Calculated properties

Re2SSeTe2 (P-1), sheet, 2 layers by r²SCAN => valence band maximum below the vacuum level 5.1 eV
rhombohedral Mg4CdTe5 (R3m) by r²SCAN => electron band mass 0.18 m_e
trigonal Hf2NiCu3Al2 (P3m1), Hf-site Sc (14-fold site), 1/8 substitution by HSE => density of electronic states g(E) within roughly 0.4 eV on either side of the Fermi level 0.334 states/eV per atom
CdHgSeTe (P3m1), Cl substituting for Se (site 1 of 3), 1 in 9 by MACE-MPA-0 (machine-learned potential) => substitutional energy -0.4 eV
monoclinic In4GaAl3P8 (Cm) by r²SCAN => cell length a 13.91 Å, cell parameter along the b axis 8.048 Å, lattice parameter c 6.961 Å
Sn3S4Se2 (C2/m) by GLLB-SC => direction-averaged hole mass m_h (harmonic mean) 0.630 m_e
BaCaZn, (100) film, with a thickness of about 14 Å, orientation given in the ordered crystal's own axes by r²SCAN => workfunction 2.7 eV
orthorhombic YTaN2O (Pmc21) by GGA-PBEsol => volume per atom 13 Å3/atom